Computed values

| formula | symmetry | theory | heat of formation [eV per atom] | measured |
|---|---|---|---|---|
| RbTlTeCl6 | P-31c | r2SCAN+rVV10 | -1.22 | - |
| FeCo2Ir | P4/mmm, No. 123 | DFT (r2SCAN) | -0.03 | - |
| AgNi4S8 | F-43m, No. 216 | DFT (r2SCAN) | -0.30 | - |
| LiPbUS4 | Imma, No. 74 | DFT (r2SCAN) | -1.28 | - |
| YCu3Zn | I4mm | DFT (r2SCAN) | -0.17 | - |
| PtInSn | F-43m | DFT (r2SCAN) | -0.56 | - |
| Tl2USe2S2 | Immm, No. 71 | r2SCAN+rVV10 | -0.85 | - |
| BaLa5In4 | P4/mmm, No. 123 | DFT (r2SCAN) | -0.47 | - |
| TaAgAu2 | R3m | DFT (r2SCAN) | 0.00 | - |
| LaNi6Al6 | Immm | DFT (r2SCAN) | -0.52 | - |
| Ba4Cu2Sc2O9 | Fmmm | r2SCAN+U | -2.76 | - |
| Ca2IrSi3 | Fmmm | DFT (r2SCAN) | -0.67 | - |
| Ir5Ga | Cmmm, No. 65 | DFT (r2SCAN) | -0.07 | - |
| NdPt3 | Pm-3m | DFT (r2SCAN) | -0.91 | - |
| Mg2HfTiN4 | P2/m, No. 10 | DFT (r2SCAN) | -1.59 | - |
| CuFe5(PO4)6 | R3, No. 146 | r2SCAN+U | -2.07 | - |
| Ag2CuAuO4 | Immm, No. 71 | r2SCAN+rVV10 | -0.28 | - |
| NaLi2CeCl6 | R3, No. 146 | r2SCAN+U | -2.29 | - |
| Ta3W4Mo | P4/mmm, No. 123 | DFT (r2SCAN) | -0.10 | - |
| Na3Cr2US6 | C2/m, No. 12 | DFT (r2SCAN) | -1.41 | - |
| RhPt | C2/m, No. 12 | DFT (r2SCAN) | -0.02 | - |
| CaCo4P2 | P42/mnm, No. 136 | DFT (r2SCAN) | -0.52 | - |
| RhIr5 | P4/mmm, No. 123 | DFT (r2SCAN) | -0.01 | - |
| Ba2ScSnO6 | Fm-3m, No. 225 | DFT (r2SCAN) | -2.78 | - |
| Rb2BeGeO4 | Fddd, No. 70 | DFT (r2SCAN) | -2.09 | - |
| Ti3Cu2 | I4/mmm | DFT (r2SCAN) | -0.07 | - |
| Ti5VGa3 | P63/mcm, No. 193 | DFT (r2SCAN) | -0.43 | - |
| MgZn4Ga2 | P-1 | DFT (r2SCAN) | 0.00 | - |
| C2H3N3OS | P-1, No. 2 | r2SCAN+rVV10 | -0.23 | - |
| La2AlSn | Amm2, No. 38 | DFT (r2SCAN) | -0.72 | - |
| VF4 | P21/c | r2SCAN+U+rVV10 | -2.98 | formation enthalpy -1343 kJ/mol (298 K) |
| K4LaNb5O15 | C2/m, No. 12 | DFT (r2SCAN) | -2.90 | - |